Calculated properties

Within DFT-PBE, Hf2ZrTiO8 in Cmm2 (-2% [100] uniaxial strain) is found to have a longest distance from Hf to its first shell of neighbours of 2.118 Å and a mean transverse strain of 0.324 %.
Within DFT-PBEsol, Cs2S3 (dicesium trisulfide) in Cmc2_1 (same cell size and shape as Cs2Se3) (remark: without LO-TO splitting) is found to have a highest zone-center phonon frequency of 459 cm⁻¹.